1. Sr2MnO3F(100) surface [P4/nmm], 7.6 Å slab: r²SCAN+rVV10 (remark: not the ground state) magnetization M 0.57 μB per atom